DFT results

beta-Si3N4 (0001) (clean surface), surface Si atom (bonded to 3 N, and to O of the adsorbate; 0.3 Å below the adsorbate-free surface's top heavy atom) beside intact adsorbed acetylacetone (enol), surface concentration Γ = 0.67 nm⁻² by r2SCAN on r2SCAN+rVV10 geometries (remark: the surface is metastable, as it has a lower form; at best metastable, as a reacted form is lower) → ground-state Bader charge of Si 3.08 e, Bader charge of Si with the core hole (hole charge included) 3.05 e